{"compound": "NbCuIn2", "space_group": "P4/mmm", "method": "r2SCAN+SOC", "density of states within about 0.2 eV of the Fermi level [states/eV per atom]": 0.242, "mean Fermi velocity [10⁵ m/s]": 6.497}